According to r²SCAN, CrNiAl₂ (space group No. 123) has a resistivity times mean free path along worst axis of 19.1 ×10⁻¹⁶ Ω m².
At the r²SCAN level, Ca₂MgIr₂Sn₃ (space group No. 8) shows a mean Bader basin volume (Ca) of 14.2 Å³, a mean Bader basin volume (Mg) of 7.7 Å³, a mean Bader basin volume (Ir) of 30.9 Å³ and a mean Bader basin volume (Sn) of 26.6 Å³.